Computed values

| crystal | space group | theory | result |
|---|---|---|---|
| HfTi3N2 | Imma | r²SCAN | mass per unit volume 7.412 g/cm³; mean NN distance 2.097 angstrom; length of lattice vector a 6.168 angstrom; b lattice parameter 6.996 angstrom; lattice parameter c 7.271 angstrom; mean interatomic distance between titanium and its 3 nearest neighbouring atoms 2.099 angstrom |
| Ni5PdSn2 | I4/mmm | r²SCAN | mass per unit volume 9.997 g/cm³; mean NN distance 2.646 angstrom; length of lattice vector a 5.348 angstrom; lattice parameter c 7.402 angstrom; mean interatomic distance between palladium and its 12 nearest neighbouring atoms 2.655 angstrom; mean interatomic distance between nickel and its 12 nearest neighbouring atoms 2.655 angstrom |